1. bixbyite In2O3 in Ia-3, germanium–zinc complex (Ge_{In}–Zn_{In}), charge +1, spin 1/2, on the In site with 6 O at a mean 2.18 Å and the In site with 6 O at a mean 2.19 Å, about C1 symmetry, nucleus: In with 6 O at 2.11 to 2.43 Å, 2.43 Å from the atom with the most spin: PBEsol on HSE06 geometries (remark: a lower, rearranged state exists) CQ(¹¹⁵In) -123 MHz, site spin magnetisation (Voronoi-cell integration) -0.002 electrons
2. third transition state in the aqueous cleavage of the Si-Si bond of Si(OH)3-Si(SiH3)(GeH3)2 (a cluster model of SiGe) by water, 3 further explicit waters, in pure water, associative path; at this point: H transfer: ωB97M-V/SMD//B3LYP-D4 central Si atomic charge (IAO) 1.96 e, IAO-derived partial atomic charge on the Si being displaced -0.33 e